DFT results

compound; space group; system; method; remark; result
V2MoPd; P4/nmm, #129; cell parameters taken from V2MoAu; PBEsol; -; "phonon-limited basal-plane resistivity at 300 K 21.77 micro-ohm cm; c-axis ρ_e-ph at 300 K 41.11 micro-ohm cm; λ 0.368; average distance an electron travels between collisions at 300 K 5.812 nm"
ordered Sc0.5In0.5N; C2/m, #12; [001] axis strained uniaxially by +1.2%; r2SCAN; -; "strain energy per atom 1.439 meV per atom; uniaxial stress (+ tensile, − compressive) 3.399 GPa"
InTe; Fm-3m; -2% uniaxial strain along [111]; HISS; -; "density of states N(E) averaged over approximately E_F ± 0.2 eV 0.434 states/eV per atom; average Fermi velocity 10.26 10⁵ m/s; strain energy per atom 1.727 meV per atom; uniaxial stress (+ tensile, − compressive) -0.671 GPa"
InGa3N3As; P3m1; -; PBEsol; -; heat of formation -0.14 eV/atom
BaFe2Sb2; I4/mmm, #139; -; TM; not the ground state; volume 23.1 Å3/atom
Ta6ZnGa2Al3; C2, #5; -; PBEsol; -; volume 16.1 Å3/atom
LuSnO2; C2/m; -; rVV10; -; density of states N(E) averaged over approximately E_F ± 0.4 eV 0.134 states/eV per atom
KRhO2; R-3m, #166; -; r2SCAN; -; "ρ_calc 5.720 g/cm^3; mean distance to the closest neighbouring atom 2.223 Å; cell length a 3.200 Å; lattice constant c 17.09 Å; ⟨d⟩ from the K site to its 6 NNs 2.636 Å"
Li2RbPSe2S2; Fmm2; -; PET-OMat-S (machine-learned potential); -; bulk modulus 25 GPa
ordered Ba0.5Sr0.25Ca0.25O; P2/m, #10; under +5.4% shear between [100] and [010]; r2SCAN; -; "lowest optical phonon frequency at Γ (imaginary shown as negative) 38.14 cm^-1; mean high-frequency relative permittivity 3.790; isotropically averaged refractive index n(λ → ∞) 1.947"
Lu3N2; P-3m1, #164; -; HSE06; -; heat of formation -1.47 eV/atom
ordered Na0.5K0.5In0.5Ga0.5F3; F-43m, #216; -; HSE06; -; lowest optical phonon frequency at Γ (imaginary shown as negative) 33.08 cm^-1